First-principles data

1. HfSiO4 (I41/amd), N on O's site, net spin 2 μB at charge +3 and 1 μB at charge +2, in a metastable form at charge +2: r²SCAN (remark: one charge is never the lowest (negative U); the same atoms are lower as another defect; the spin is unsure) generalized coordinate change ΔQ, charge states +3/+2 3.57 amu^½ Å, peak atomic displacement for the +3/+2 charge-state pair 0.53 Å
2. interstitial H near the interface of Al2O3 on cation-terminated In0.5Ga0.5As(001), 7.3 Å into the In0.5Ga0.5As from interface 1, the upper cation-terminated (001) face of In0.5Ga0.5As against Al2O3, bonded to 1 As at charge +1, bonded to 1 Ga at charge -1: HSE (remark: one site in one model; a metastable level; this method missed its lab check; includes rebonding) offset ΔQ of the potential energy minima in the configuration coordinate diagram, 0/-1 10.8 amu^½ Å